Computed values

At the r2SCAN-L level, the Ca-Cu-Sn compound CaCu2Sn2 (space group C2/m) shows a mean atomic volume of 21.3 Å^3/atom.
According to r²SCAN, the Ir-Co-Cu-Al compound IrCo3CuAl3 (space group P4mm) has a mean atomic volume of 12.4 Å^3/atom.